First-principles data

Formula; Space group; Case; Functional; Remark; Bulk elastic modulus [GPa]; measured
Pb2 Sr1 Te3; P-3m1, trigonal; -; PET-OMAD-S (machine-learned potential); -; 38; -
MoCu5; P-62m; -; r2SCAN; -; 181; -
Ni6AlGaSi4; P6/mmm; -; PBEsol; -; 175; -
Ge1 Ni2 Pt1 Sc4; R-3m, rhombohedral; -; MACE-MPA-0 (machine-learned potential); -; 102; -
Al2 Ga1 Hf3 Ir2 Pd1; Amm2, orthorhombic; -; PET-MAD-S 1.6 (machine-learned potential); -; 166; -
As1 Ba1 Ca1 H1; P63mc, hexagonal; at the lattice parameters of BaCaPH; MACE-MPA-0 (machine-learned potential); -; 43; -
Nb7Cu; I4/mmm; -; PET-OMat-S (machine-learned potential); -; 160; -
Cr3 Ge1; Fm-3m, cubic; -; PBEsol; doubtful; 162; -
Ag1 Cu7; Fm-3m, cubic; -; PBEsol; -; 156; -
Li2 Mg1 S4 Sn1; I-42m, tetragonal; -; PET-OMAD-S (machine-learned potential); -; 40; -
Cd2 Mg2 Te5 Zn1; Imm2, orthorhombic; -; PET-OMat-S (machine-learned potential); -; 36; -
cobalt; R-3m, rhombohedral; -; PET-OMat-S (machine-learned potential); -; 161; Co (P63/mmc): bulk modulus = 191.4 GPa (isothermal)
B3 Zr2; Cmcm, orthorhombic; -; r2SCAN; -; 208; -
As4 Rh4 Se1 Te3; R3, rhombohedral; -; MACE-MPA-0 (machine-learned potential); -; 118; -
Al2 B2 N1 P3; P3m1, trigonal; -; r2SCAN; -; 136; -
Sr2MgBr6; C2/m; -; rev-vdW-DF2; -; 25; -